Calculated properties

orthorhombic Cu₂Al [Cmcm, no. 63], (3 1 0) slab by r2SCAN meta-GGA → work function φ 4.47 eV
trigonal Ga₁₆As₁₅I [P3m1, no. 156] by r2SCANh → formation enthalpy -0.40 eV per atom
orthorhombic SrTaOF₅ [Pmmn, no. 59] by r2SCAN meta-GGA → elastic shear modulus 34 GPa, modulus of elasticity in tension 87 GPa
tetragonal NbMoSe [P4/nmm, no. 129] by r2SCAN+rVV10 → area-normalized exfoliation energy 32.3 meV Å⁻², non-dispersion part of the exfoliation energy 7.6 meV Å⁻²